Q: What does MACE-MPA-0 (machine-learned potential) give for BaCu2B2 [I4/mmm, tetragonal]?
A: The bulk modulus is 68 GPa.

Q: What does r²SCAN give for W2MoAl [P42/mmc, tetragonal]?
A: The calculated bandgap energy is 0.0 eV.

Task: estimate the r²SCAN result for BaPtSb2 [P2/m, monoclinic].
Answer: formation energy per atom -0.9 eV atom⁻¹

Q: What does r²SCAN give for GaAl3Sb3As [R3m, rhombohedral]?
A: The average volume per atom is 28 Å³/atom.

Task: estimate the PET-MAD-S 1.6 (machine-learned potential) result for M'-YTaO4 [P2/c, monoclinic] (+4.5% [010]/[100] shear strain).
Answer: energy difference ΔE with respect to the unstrained lattice 5.662 meV/atom and shear stress 3.246 GPa

Q: What does rev-vdW-DF2 give for AuAg [P-6m2, hexagonal]?
A: The average volume per atom is 22 Å³/atom.

Q: What does r²SCAN give for W2GaC [P63/mmc, hexagonal]?
A: The average volume per atom is 13 Å³/atom.

Task: estimate the LDA result for NbVMo2 [Fm-3m, cubic].
Answer: softest optical mode frequency at q = 0 (negative if unstable) 209.6 cm⁻¹

Q: What does HISS give for LiGaSSe [I212121]?
A: The calculated bandgap energy is 4.3 eV.

Task: estimate the HSE06 result for Ti3SnO8 [Immm, orthorhombic].
Answer: calculated bandgap energy 3.4 eV

Q: What does RS-DDH give for Cu3Sc3SiSe8 [P-4]?
A: The calculated Eg (direct) is 2.490 eV.

Task: estimate the HSE12s result for PdNb2S4Se2 [C2/m] (+1% uniaxial strain along [010]).
Answer: calculated bandgap energy 0.0 eV